Calculated properties

BEEF-vdW on rev-vdW-DF2 geometries gives an ordered monolayer of the amine C6H7N (R-NH2 → RNH2*, R = phenyl) on (111) face of bare aluminum (remark: not checked against measurements; a thicker slab binds a little more weakly; a small difference, which magnifies errors; at one density or more, not every molecule is bonded to the surface) a reaction energy per added molecule (on going from 3.63 to 4.15 per nm², negative if favourable) of -1.4 eV and a reaction energy per added molecule (on going from 4.15 to 4.84 per nm², negative if favourable) of 0.2 eV.
HSE06 on r2SCAN geometries gives an In atom (bonded to 5 O; 3.41 Å from the defect) at interstitial H (charge -1; as a hydroxyl; nearest metals Ga at 2.3 Å, In at 2.4 Å, Ga at 2.6 Å, In at 2.6 Å and In at 3.4 Å) in amorphous In-Ga oxide (In:Ga = 3:1) (remark: such values missed their lab check, which had only other elements; a learned potential made the glass; it may ionize in a larger cell; metals trap two of the electrons, and in HSE06 such forms are almost never as stable as charge +1) a quadrupole coupling C_Q of ¹¹⁵In of -305 MHz.
r2SCAN gives an O atom (bonded to 2 In, 1 Ga and 1 Zn; 3.14 Å from the defect) at an O vacancy (charge +2; the missing O was bonded to 2 Ga and 1 Zn; nearest metals Zn at 2.1 Å, Ga at 2.3 Å, Ga at 2.9 Å, Ga at 3.0 Å and Zn at 3.7 Å) in amorphous multicomponent oxide with In, Ga and Zn cations in a mole ratio of 1:2:1 (remark: not checked against measurements; a learned potential made the glass; without the cell's charged background, about 0.2 eV higher per unit of positive charge; with the core hole its sign may differ) an initial-state O 1s binding-energy shift (relative to its element's mean in the defect-free film) of -0.06 eV and an initial-state O 1s binding-energy shift (relative to the same atom without the defect) of 0.07 eV.
r2SCAN molecular dynamics predicts that one impact of a neutral 25 eV Ar atom on a-HfO<sub>2</sub> with OH at 6.7 per 100 Å² (perpendicular impact, aimed 1.81 Å laterally from a H atom 0.8 Å beneath the top and 1.95 Å from an O atom 1.2 Å beneath the top, 0 K slab, at the instant of greatest force on the projectile) (remark: one trajectory, not a mean; a learned potential made the glass) has a force on the projectile of 27.0 eV/Å, a distance from the projectile to the nearest Hf atom of 1.87 Å and a depth of the projectile (below the host's highest atom, negative above it) of 3.12 Å.
r2SCAN+rVV10//rev-vdW-DF2 gives the reaction SiH3N(CH3)2* → SiH2N(CH3)2* + H* on Si-terminated tetragonal WSi2(112) precovered with 8.0 Cl per nm² (1.24 nm² cell) (remark: the same calculation in rev-vdW-DF2 missed its lab check on clean surfaces' barriers; the layer has a lower arrangement that the search missed; the surface itself rearranges; may include a further rebuilding of the surface; it binds differently on the clean surface) an energy of the transition state less that on the clean surface, both relative to the gas of 2.20 eV.
ωB97X-V predicts that the gas-phase ligand-exchange TS for WF<sub>6</sub> + In(CH<sub>3</sub>)<sub>3</sub> → W(CH<sub>3</sub>)F<sub>5</sub> + In(CH<sub>3</sub>)<sub>2</sub>F (singlet reaction channel) has a magnitude of the imaginary frequency of 117 cm-1 and a total Hirshfeld charge on the first reactant's atoms of -0.02 e.
HSE06 ΔSCF on r2SCAN+rVV10 geometries predicts that an O atom (in O3; bonded to 2 O) of reacted O3 (turned into ClO3 (with Cl from the slab, on Si)) on Cl-terminated α-cristobalite SiO<sub>2</sub>(101) (4.9 Cl/nm²) (adsorbed at a surface density of 0.61 × 10¹⁴ per cm²) (remark: its lab check passed, but had no case like this; other products may be lower; less sure, as electrons probably drifted into a level that the hole pulls down) has a core-level O 1s binding energy (from the vacuum level of the adsorbate-free surface, calibrated to one measured line) of 541.88 eV and a core-level O 1s binding-energy shift (relative to the substrate's own line) of 3.46 eV.
B3LYP-D4/C-PCM predicts that the H<sub>3</sub>PO<sub>4</sub>-aided attack of water that breaks the Ge–Ge bond of the Ge cluster model Ge(GeH<sub>3</sub>)<sub>3</sub>-GeH<sub>3</sub> in the aqueous phase (reactants plus 3 explicit H2O, etchant conc. 1 M, direct non-adduct route) (remark: this method missed its lab check; ωB97M-V's barriers for Ge and SiGe are far above those from measured etch rates) has a Gibbs energy rise at 25 °C (between the two points that set ωB97M-V's barrier) of 183.9 kJ/mol.
transition-state theory on HSE06-D3(BJ)//r2SCAN+rVV10 with a ωB97M-V cluster correction predicts that the reaction N-H* + In(NMe2)3 → N-In(NMe2)2* + HNMe2 (first ligand exchange) on β-Si<sub>3</sub>N<sub>4</sub>(0001) with respective NH<sub>2</sub> and NH surface densities of 6.0 and 6.0 nm⁻² (1.50 nm² supercell) (remark: r2SCAN+rVV10 missed its lab check on barriers) has a log10 of the rate constant of crossing the barrier in s⁻¹ (from the adsorbed state, 100 °C) of 5.3, a log10 of the rate constant of crossing the barrier in s⁻¹ (from the adsorbed state, 200 °C) of 6.9, a log10 of the rate constant of crossing the barrier in s⁻¹ (from the adsorbed state, 300 °C) of 8.0 and a log10 of the rate constant of crossing the barrier in s⁻¹ (from the adsorbed state, 400 °C) of 8.7.
HSE06 on r2SCAN geometries gives an H on metal at an O vacancy holding one H (charge +1) in amorphous multicomponent oxide with In, Ga and Zn cations in a mole ratio of 2:1:1 (remark: such values missed their lab check, which had only other elements; a learned potential made the glass; some sites include a lasting rearrangement of the glass) a size of the quadrupole coupling C_Q of ²H (mean over 24 sites) of 0.053 MHz, a size of the quadrupole coupling C_Q of ²H (lowest of 24 sites) of 0.022 MHz, a size of the quadrupole coupling C_Q of ²H (highest of 24 sites) of 0.087 MHz, a scatter (1σ) of the size of the quadrupole coupling C_Q of ²H (over 24 sites) of 0.018 MHz and a size of the quadrupole coupling C_Q of ²H (mean over the 4 sites where it's bonded to 2 In) of 0.049 MHz.
r2SCAN gives an H atom (neighbours Zn at 1.70 Å (which has 3 O), In at 2.15 Å (5 O); nearest O at 2.58 and 2.64 Å; H at 1.70 Å) at two interstitial H from a split H2 (charge 0; as one H on metal and a hydroxyl; the metals nearest to either H are Zn at 1.7 Å, In at 2.1 Å, In at 2.6 Å, In at 2.8 Å and In at 2.9 Å) in In-Zn-O in the amorphous phase (In:Zn at. ratio 2:1) (remark: such values missed their lab check, which had only other elements; a learned potential made the glass) a quadrupole coupling C_Q of ²H of 0.033 MHz and a field-gradient asymmetry η of 0.55.
HSE06 predicts that Mn on Ga's site next to a vacancy of N in wurtzite GaN (P63mc) (charge +1, spin 2, about Cs symmetry, nucleus: Ga with 4 N at 1.94 to 1.98 Å, 3.25 Å from the atom with the most spin) (remark: the isotropic part lacks core polarization) has an isotropic ⁶⁹Ga hyperfine coupling a of 19.7 MHz and an axial ⁶⁹Ga hyperfine coupling b (A∥ = a + 2b) of 0.87 MHz.
RPBE//r2SCAN+rVV10 gives the reaction CH4(g) → CH3* + H* (dissociative adsorption; CH3 goes to the In adatom and H to the N rest atom) at an adatom and the nearest rest atom (bare In and bare N) on clean InN(000-1)-(2×2) with In adatoms (1.30 nm² surface cell) (remark: r2SCAN+rVV10 missed its lab check on barriers; a spin crossing wasn't calculated) an activation barrier (from the adsorbed state) of 0.69 eV, a transition-state energy (relative to the separated reactants) of 0.76 eV, a reverse barrier of 2.60 eV and an overall barrier (largest rise from any state to a later one) of 0.76 eV.
DD-r2SCAN gives aluminum at the indium position paired with molybdenum at the indium position in bixbyite indium oxide (Ia-3) (lowest formation energy configuration for each q) (remark: the supercell may bias an open shell's anisotropy; not checked against measurements) a lowest principal value of the elastic dipole (positive if it expands the crystal) (charge +1, Fermi level at the valence band top) of -19.2 eV, a middle principal value of the elastic dipole (positive if it expands the crystal) (charge +1, Fermi level at the valence band top) of -16.8 eV and a highest principal value of the elastic dipole (positive if it expands the crystal) (charge +1, Fermi level at the valence band top) of -15.6 eV.
HSE06-D3(BJ)//r2SCAN+rVV10 predicts that the reaction N-H* + Ti(NMe2)4 → N-Ti(NMe2)3* + HNMe2 (first ligand exchange) on NH<sub>2</sub>/H-terminated AlN(10-10) (one NH<sub>2</sub> per surface Al, one H per surface N) (0.93 nm² supercell) (remark: r2SCAN+rVV10 missed its lab check on barriers; other bonds change too; the path ends above the lowest product, and the step's own rise may be far lower) has an overall barrier (largest rise from any state to a later one, desorption included) of 1.30 eV.
rev-vdW-DF2 gives the reaction NiCp(NO)* → Ni(cyclo[CCHCHCHCH])(NO)* + H* on Ni/Si-terminated NiSi(111) precovered with 4.3 I per nm² (surface cell area 1.16 nm²) (remark: the barrier may be too high, as the path starts above the reactants' lowest state; the layer rearranges into a higher form than its reference, and a lower one may exist) a C-H distance in the transition state (breaking bond) of 1.56 Å, a magnitude of the transition state's imaginary frequency (rigid slab) of 1315 cm-1, a net Bader charge on the adsorbate in the transition state of -2.51 e and a zero-point correction to the forward barrier of -0.19 eV.
rev-vdW-DF2 gives adsorbed NH<sub>2</sub> on Rh(211) with preadsorbed CH<sub>2</sub>CHCH<sub>2</sub> at 2.8 per nm² (surface cell area 1.07 nm²) a net Bader charge on the adsorbate of -0.29 e, a work function change on adsorption of -0.26 eV and a highest harmonic wavenumber of the adsorbate of 3429 cm-1.
LDA gives polar orthorhombic (Pca21) ZrO2 with Sr on 6.25% of the cation sites and compensating vacancies on 3.12% of the O sites ((001) film at +2% biaxial strain, one quasi-random Zr30Sr2O62 cell, lowest unconstrained path found for polarization reversal in 32 formula units) (remark: not checked against measurements) a switching barrier of 27.5 meV per formula unit.
rev-vdW-DF2 gives the band of the rock of CH3 bonded to N (mixed with the antisymmetric N-C stretch of CH3 bonded to N; the 4th highest in wavenumber of 4 such; one mode per cell) at the reacting site before the step O-H* + O-SiMe2(NMe2)* → (O)2SiMe2* + HNMe2 (earlier: SiMe2(NMe2)2 binds at O-H and loses NMe2 as HNMe2) on amorphous InGaZnO4 with 6.9 OH per nm² (1.2 nm² cell) (remark: not checked against measurements; one small patch, and a learned potential made the glass) an infrared intensity (per cell, field normal to the surface) of 0.7 km/mol.
harmonic transition-state theory on r2SCAN+rVV10//rev-vdW-DF2 gives the dissociation of adsorbed OC(O)CFO into adsorbed CFC(O)O and O on Ir(100) (remark: the same calculation in rev-vdW-DF2 missed its lab check on barriers) a log10 of the forward rate constant in s⁻¹ (200 °C) of 4.2, a log10 of the forward rate constant in s⁻¹ (300 °C) of 5.5, a log10 of the forward rate constant in s⁻¹ (400 °C) of 6.5 and a log10 of the backward rate constant in s⁻¹ (300 °C, per site at unit coverages) of 1.0.
PBEsol on HSE06 geometries gives C on N's site next to interstitial H in BN (F-43m) (charge -1, spin 1/2, about Cs symmetry, nucleus: N with 4 B at 1.55 to 1.56 Å, 3.61 Å from the atom with the most spin, mean of 2 alike) (remark: this charge is never the stable one) an isotropic ¹⁴N hyperfine coupling a of 18.0 MHz, an axial ¹⁴N hyperfine coupling b (A∥ = a + 2b) of 0.34 MHz, a quadrupole coupling eQVzz/h of ¹⁴N of -0.22 MHz and a net spin on the atom (in its Voronoi cell) of 0.011 electrons.
HSE06 + transition-state theory with r2SCAN prefactors predicts that H interstitial in amorphous Ga-Zn-O (Ga:Zn = 1:5) (mean value over samples) (remark: a learned potential made the glass; the activation energy is too high, to judge by measurements) has a log10 of the defect's diffusivity in cm²/s (at 100 °C, Fermi level at the conduction band minimum, with trapping at charge -1) of -18.4.
r2SCAN gives a freestanding 1.18-nm-diameter nanowire oriented along the [2-1-10] direction of tantalum disilicide (TaSi<sub>2</sub>) (P6<sub>2</sub>22) (36 atoms per unit cell, composition Ta<sub>12</sub>Si<sub>24</sub>) (remark: partly reconstructed from the ideal cut; magnetic here, unlike the bulk, perhaps spuriously) a largest atomic magnetic moment of 0.18 μB, a lowest atomic magnetic moment (negative if opposed to the largest) of -0.04 μB and a net sum of the atomic magnetic moments (per 36-atom cell) of 0.22 μB.
r2SCAN on HSE06 geometries predicts that scandium at the tin position in rutile tin dioxide (charge +1, spin 1, about C2v symmetry, nucleus: Sn with 6 O at 2.01 to 2.18 Å, 2.18 Å from the atom with the most spin, mean of 2 alike) has a net spin on the atom (in its Voronoi cell) of -0.007 electrons.
r2SCAN+rVV10 on r2SCAN geometries gives Pt interstitial in a-Al<sub>2</sub>O<sub>3</sub> (charge 0 e, most stable site in each amorphous cell, cell-averaged) (remark: not checked against measurements; a learned potential made the glass) a solution energy (against bulk Pt) of 2.47 eV and a solution energy (against a free Pt atom) of -3.64 eV.
r2SCAN gives a Zn atom (with a share of the trapped electrons; neighbours O at 1.96, 1.98 and 1.99 Å; nearest metal Zn at 2.34 Å; 4.86 Å from the defect) at interstitial H (charge -1; as a hydroxyl; nearest metals Zn at 2.3 Å, Zn at 2.3 Å, Zn at 2.6 Å, In at 2.6 Å and In at 2.6 Å) in In-Zn-O in the amorphous phase (In:Zn at. ratio 1:5) (remark: a learned potential made the glass; metals trap two of the electrons, and in HSE06 such forms are almost never as stable as charge +1) a gain of s electrons in the atom's sphere (relative to the same atom without the defect) of 0.08.
G0W0@ωB97X-D3(BJ)//ωB97X-D3(BJ) gives gaseous SbH2(OEt) (name: ethoxodihydridoantimony) a binding energy of occupied level 1 (counted from the highest, with levels of like energy grouped) of 9.9 eV.
TASK predicts that a Si vacancy near the Si<sub>2</sub>N<sub>2</sub>O/Si(001) interface (Si side of interface 2, 3.5 Å in, site bound to 4 Si) (remark: one site in one model; a nearby site is lower; a lower state of another sort isn't counted; includes a wider rearrangement of the stack; its rebonding leaves an atom further out short of a bond; not converged with the cell's size; the same calculation in HSE06 missed its lab check) has an effective correlation energy U (charge +1) of 0.86 eV.
PBEsol gives the open [11-2] step on the (111) surface of cobalt (Co) (Fm-3m) (6-fold coordinated Co atom (neighbors within 2.94 Å) on the stepped (354) surface with 9.8 Å wide terraces and unreconstructed single-layer steps) an outward displacement from the bulk site (normal to the vicinal surface) of -0.13 Å, a mean change in its bond lengths from the bulk of -2.9 %, a centre of its occupied d states (relative to the Fermi level) of -2.05 eV and an atomic magnetic moment of 1.88 μB.
HSE06 ΔSCF gives a Hf atom (bonded to 2 H at 1.88 to 1.92 Å and 5 O at 2.01 to 2.33 Å; bonded to the added H; 1.4 Å into the amorphous HfO2 from the interface) at an O vacancy with added 2 H (charge -2; 1.1 Å into the amorphous HfO2 from the interface) in a stack of amorphous HfO2 on amorphous SiO2 (remark: atoms' shifts narrowly missed their lab check; one small model of the interface; the frozen core made Hf's shifts 21% too large in test molecules) a core-level Hf 4f binding-energy shift (relative to the same atom without the defect) of -1.54 eV.
optB88-vdW on rev-vdW-DF2 geometries gives an ordered monolayer of the sulfonic acid C6H6O3S (R-SO3H → RSO3* + ½ H2, R = phenyl) on bare Cu(100) (3.94 molecules per nm², 2 per cell) (remark: this kind of calculation missed its lab check; such changes were mostly too negative; noisy by about 0.05 eV) a change in work function on coating of -1.96 eV.
optB88-vdW//rev-vdW-DF2 predicts that the reaction NiHCl* + H* → NiCl* + H<sub>2</sub>* on Al-terminated NiAl(100) (remark: the same calculation in rev-vdW-DF2 missed its lab check; no saddle was found on the path) has an energy of the proposed path's top above the separately adsorbed reactants of 1.24 eV.